Al2Ru in P6_222 was studied in DFT-r2SCAN, where its density equals 6.23 g/cm³ and its cohesive energy equals 5.24 eV/atom. In the lab, Al2Ru (Fddd) shows a density of 6.206 g/cm³ (X-ray).
Within r²SCAN+rVV10, AlGeTe in P-3m1 is found to have a density of 4.48 g/cm³, an energy above competing phases of -35 meV/atom and a cohesive energy of 3.77 eV/atom.
Within DFT-r2SCAN, Li3InSiTeSe4 in P21 is found to have a density of 3.92 g/cm³, an energy above competing phases of 59 meV/atom and a cohesive energy of 3.34 eV/atom.
L21 AlTaNi2 was studied in DFT-r2SCAN, where its density equals 10.34 g/cm³, its energy above competing phases equals 13 meV/atom, its cohesive energy equals 5.69 eV/atom and its states at Fermi level equals 0.51 per eV per atom.
antimony sulfobromide in Pnma was studied in r²SCAN+rVV10, where its density equals 4.82 g/cm³, its energy above competing phases equals -45 meV/atom and its cohesive energy equals 2.95 eV/atom. Experimentally, SbSBr (Pnma) has a density of 4.94 g/cm³ (298 K, X-ray).
Within DFT-r2SCAN, NaBa2LaC4N8 in P422 is found to have a density of 4.20 g/cm³, an energy above competing phases of 42 meV/atom and a cohesive energy of 5.71 eV/atom.
CsHf3TiN5 in P21/m was studied in DFT-r2SCAN, where its density equals 9.78 g/cm³, its cohesive energy equals 6.44 eV/atom and its states at Fermi level equals 0.215 per eV per atom.
Within DFT-r2SCAN, Pt2Fe17 in I4/mmm is found to have a density of 9.60 g/cm³, an energy above competing phases of 60 meV/atom, a cohesive energy of 4.82 eV/atom and a states at Fermi level of 0.71 per eV per atom.
WMoSe2S2 in Pmma was studied in r²SCAN+rVV10, where its density equals 7.16 g/cm³, its energy above competing phases equals 12 meV/atom and its cohesive energy equals 5.15 eV/atom.
Within DFT-r2SCAN, WLuN3 in C2/c is found to have a density of 9.44 g/cm³, an energy above competing phases of 23 meV/atom and a cohesive energy of 6.48 eV/atom.
CaSrBa2Li2Si2N6 in C2/c was studied in DFT-r2SCAN, where its density equals 4.50 g/cm³, its energy above competing phases equals 24 meV/atom and its cohesive energy equals 4.61 eV/atom.
Within DFT-r2SCAN, W8Nb2TiCsSi22N44 in Pm is found to have a density of 4.87 g/cm³, an energy above competing phases of 25 meV/atom, a cohesive energy of 6.21 eV/atom and a states at Fermi level of 0.08 per eV per atom.
Within DFT-r2SCAN, Hf2PtSr3O9 in P2_1/c is found to have a density of 8.05 g/cm³, an energy above competing phases of -2 meV/atom and a cohesive energy of 6.31 eV/atom.
β-uranyl hydroxide was studied in r²SCAN+rVV10, where its density equals 5.91 g/cm³, its energy above competing phases equals 13 meV/atom and its cohesive energy equals 5.46 eV/atom. Measurements on UO2(OH)2 (Pbca) find a density of 5.73 g/cm³ (β).
Within DFT-r2SCAN, Cu2GaS3 in Imm2 is found to have a density of 4.46 g/cm³, an energy above competing phases of -3 meV/atom, a cohesive energy of 3.83 eV/atom and a states at Fermi level of 0.51 per eV per atom.
Within r²SCAN+rVV10, Sc5GeNb18S36 in P312 is found to have a density of 4.59 g/cm³, an energy above competing phases of 0 meV/atom, a cohesive energy of 5.84 eV/atom and a states at Fermi level of 0.08 per eV per atom.